Computed values

Zr3Ti10Mo2N15 (#12), long dopant–dopant distance | DFT (r2SCAN) | density of electronic states g(E) within roughly 0.4 eV on either side of the Fermi level 0.376 states/eV per atom | pairwise interaction energy ΔE_int (positive = repulsive) -0.003 eV
Ge5C (#156), neutral interstitial H atom, calculated in a cell of 24 atoms | GFN1-xTB (tight binding) | density of electronic states g(E) within roughly 0.4 eV on either side of the Fermi level 0.203 states/eV per atom
NbWTe4 (#187) | DFT (LDA) | density of electronic states g(E) within roughly 0.4 eV on either side of the Fermi level 0.469 states/eV per atom
SrAl2Si2 (#164), Ga dopant on a Si site, 1 out of 12 | PBEsol+D3(BJ) | density of electronic states g(E) within roughly 0.4 eV on either side of the Fermi level 0.205 states/eV per atom
BaCaAl8 (Cmmm) | DFT (PBEsol) | density of electronic states g(E) within roughly 0.4 eV on either side of the Fermi level 0.301 states/eV per atom
Mo2Ta2S7Se (#156), Br dopant on a S site (site 7 of 7), 1 out of 21 | PBE+D3(BJ) (remark: doubtful) | density of electronic states g(E) within roughly 0.4 eV on either side of the Fermi level 0.303 states/eV per atom
TiTaC2 (#166) | DFT (r2SCAN) | density of electronic states g(E) within roughly 0.4 eV on either side of the Fermi level 0.272 states/eV per atom
MoVS4 (#187) | r2SCAN+D3(BJ) | density of electronic states g(E) within roughly 0.4 eV on either side of the Fermi level 0.157 states/eV per atom | spin polarisation near the Fermi level -36.13 % | maximum site-projected spin moment 0.846 μB